Computed values

Task: estimate the hybrid DFT (HSE06) result for KAgPdF6 [F-43m].
Answer: computed electronic band gap 3.77 eV

Task: estimate the DD-RSH-CAM result for monoclinic Mg(ClO₄)₂·4H₂O [C2/m, no. 12].
Answer: computed electronic band gap 11.28 eV

Task: estimate the DFT (r2SCAN) result for tetragonal Ba₂CoSbO₆ [I4/mmm, no. 139].
Answer: computed electronic band gap 0.95 eV

Q: What does r2SCAN+rVV10 give for monoclinic MnSb₂S₄?
A: The computed electronic band gap is 1.16 eV.
In the lab, MnSb2S4 (phase not stated) shows a band gap of 1.0 eV (600 to 750 K, thermal gap, electrical conductivity).

Q: What does hybrid DFT (HSE06) give for tetragonal Mg₂RhH₅ [I4mm, no. 107]?
A: The computed electronic band gap is 0.80 eV.

Task: estimate the DFT (r2SCAN) result for orthorhombic LiTaN₂ [Pnma, no. 62].
Answer: computed electronic band gap 0.67 eV

Q: What does GW (G₀W₀@r2SCAN) give for orthorhombic Cd₃SbI₃ [Amm2, no. 38] (start: r²SCAN)?
A: The computed electronic band gap is 1.74 eV.

Q: What does hybrid DFT (HSE06) give for rhombohedral PbPdF₆ [R-3m, no. 166]?
A: The computed electronic band gap is 3.54 eV.